DFT results

PET-OMat-S (machine-learned potential) gives a neutral vacant antimony site (Va_Sb) (next to 1 Se and 5 Te) in a sheet of Bi2Sb2Se3Te3 (20-atom host supercell, chemical potentials taken from the elemental phases) a formation energy of 1.49 eV.
LDA predicts that a neutral vacant magnesium site (Va_Mg) in Ir2MgO4 in Fd-3m (28-atom host supercell, chemical potentials taken from the elemental phases) (remark: doubtful: it includes the strain energy of another functional's geometry) has a formation energy of 3.67 eV.
LDA gives a neutral Cl vacancy in rhombohedral CrCl3 in R-3 (32-atom cell, Cl-rich) (remark: doubtful: it includes the strain energy of another functional's geometry) a formation energy of 3.01 eV.
SevenNet-0 (machine-learned potential) predicts that neutral antisite selenium on the mercury sublattice (Se_Hg) (next to 3 S and 1 Se) in Zn2Hg2S3Se in P3m1 (32-atom host supercell, chemical potentials taken from the elemental phases) has a formation energy of 1.28 eV.